With HSE06 hybrid DFT, we obtain for ordered Ge0.125Si0.875O2 [Cmmm, #65] a magnetic moment of 0.00 μB per atom.
With r2SCAN+U, we obtain for Co1 Cs4 O6 Ti1 [C2/m, #12] a magnetic moment of 0.00 μB per atom.